{"compound": "TaPdCuIn", "space_group": "F-43m", "method": "r²SCAN", "volumetric mass density [g/cm³]": 11.98, "nearest-neighbor distance averaged over all atoms [Å]": 2.758, "unit-cell parameter a [Å]": 6.369, "average Ta-site bond length (8 nearest neighbors) [Å]": 2.758}